Calculated properties

According to DFT (r2SCAN), GeO$_6$Sr$_2$Ti in #123 has a heat of formation of -2.96 eV atom⁻¹.
At the DFT (r2SCAN) level, PPt$_5$Zn in #123 shows a heat of formation of -0.47 eV atom⁻¹.